According to DD-RSH-CAM, P on B's site in Al7BN8 in Cm (an ordered alloy) (remark: this charge state isn't settled) has a shortest P–N separation, defect charge +2 of 1.68 Å, a P dopant offset from the lattice site at q = +2 of 0.04 Å, a shortest P–N separation, defect charge 0 of 1.75 Å, a P dopant offset from the lattice site at q = 0 of 0.06 Å, a shortest P–N separation, defect charge -2 of 1.81 Å and a P dopant offset from the lattice site at q = -2 of 0.50 Å.
At the ωB97M-V//ωB97X-D3(BJ) level, the gas-phase reaction Si(OCH3)3(CH2CH2CH3) + cyclo[NHSiH2NHSiH2] → Si(OCH3)2(CH2CH2CH3)(cyclo[NSiH2NHSiH2]) + CH3OH (second reactant: a molecular model of a silazane ring of two Si; surface modeled: silicon nitride) (remark: not checked against measurements; a structure keeps a stray imaginary mode) shows a H(TS) − H(separated reactants) at 298 K on the singlet (S = 0) surface of 113.7 kJ mol⁻¹.